DFT results

monolayer AlInTe3 in the α-In2Se3 structure with atomic sequence Te–Al–Te–In–Te from bottom to top, AbBaC polar variant clamped to the reference lattice, the reference being the polar form with tetrahedral metal at the bottom
functional: PBEsol
remark: not checked against measurements; the gap closes away from the polar form, so it's sensitive to the k-mesh
energy relative to the polar phase: 2.39 meV per 5-atom cell